Task: estimate the r2SCAN molecular dynamics result for a recoiling Si atom in Si (Fd-3m) (bonded to 4 Si, 144-atom cell at 0 K, kicked along [0.03 -1 0.37], 43° from pointing at a bonded neighbour, on a line that passes 1.2 Å from the Si atom 4.3 Å ahead).
Answer: maximum displacement of the primary knock-on atom after a recoil of 6.91 eV 1.61 Å, maximum displacement of the primary knock-on atom after a recoil of 8.29 eV 2.02 Å, maximum displacement of the primary knock-on atom after a recoil of 9.95 eV 2.38 Å, maximum displacement of the primary knock-on atom after a recoil of 11.9 eV 2.61 Å, maximum displacement of the primary knock-on atom after a recoil of 14.3 eV 2.79 Å and maximum displacement of the primary knock-on atom after a recoil of 15.7 eV 4.65 Å

Q: What does PBEsol on HSE06 geometries give for interstitial Ge in zinc-blende SiGe (F-43m) (an ordered alloy, charge +1, spin 1/2, about Cs symmetry, nucleus: Si with 4 Ge at 2.40 to 2.41 Å, 4.62 Å from the atom with the most spin) (remark: this charge is never the stable one)?
A: The spin density integrated over the atom's Voronoi cell is 0.029 electrons.

Task: estimate the rev-vdW-DF2//r2SCAN+rVV10 result for the reaction [C4H9S]* + Hf(NMe2)4 → NMe2* + [C4H9S]Hf(NMe2)3 (Hf(NMe2)4 = tetrakis(dimethylamido)hafnium) at a full inhibitor layer of butanethiol (bound by BuSH + OH* → C4H9S* + H2O; 5.7 per nm²) on native oxide of Co metal (wurtzite CoO(0001) model, 5.7 bridging OH groups per nm²) (A = 1.40 nm² per cell) (remark: not checked against measurements; from a constrained structure, not a true saddle; this method nearly closes the oxide's gap).
Answer: TS energy relative to separated reactants 7.92 eV and surface reaction barrier starting from the adsorbed state 8.42 eV

Q: What does rev-vdW-DF2//r2SCAN+rVV10 give for RuO4 adsorbed on a full inhibitor layer of hexanethiol (bound by HexSH → C6H13S* + ½ H2; 6.1 per nm²), less one molecule per cell, on bare Cu(111) (1.48 nm² cell) (remark: not checked against measurements)?
A: The molecular ΔE_ads (negative for binding) is -2.33 eV.

Task: estimate the optB88-vdW//rev-vdW-DF2 result for the reaction Mo((CH3)3CN)(N(CH3)2)* → Mo(N(CH3)2)* + (CH3)3CN* on Mo(321) (remark: this method puts whole depositions too far uphill; a ligand is bound by another atom than usual).
Answer: ΔE_r (each adsorbed species calculated separately) 0.05 eV

Task: estimate the rev-vdW-DF2//r2SCAN+rVV10 result for XeF₂ on fluorinated wurtzite ZnO(101̄0) with 11.9 F/nm² (coverage 0.75 per nm², reacted: split into XeF (on O) and F (on Zn), 1 Xe-F bond opened) (remark: not checked against measurements; the surface is metastable, as it has a lower form; other products may be lower).
Answer: E_ads for reactive adsorption from the gas phase (negative if exothermic) -0.89 eV

Q: What does RPBE on rescaled rev-vdW-DF2 geometries give for the Si_W defect 1.5 Å below the W(100) surface (remark: the same calculation in rev-vdW-DF2 missed its lab check on pure metals)?
A: The ΔE_sub (Si from Si(s), W to W(s)) is 0.45 eV and the E_segr from a like site at 4.6 Å depth to this site (negative if exothermic) is -0.44 eV.

Task: estimate the a collision-limit estimate on CCSD(T)//PBE0-D3(BJ) with Lindemann falloff result for the gas-phase reaction WCl3 → WCl2 + Cl (remark: not checked against measurements; a ground state's spin is unsure).
Answer: log10 of the upper limit to the rate constant in s⁻¹ at 300 °C in 100 Pa of N₂ -24.4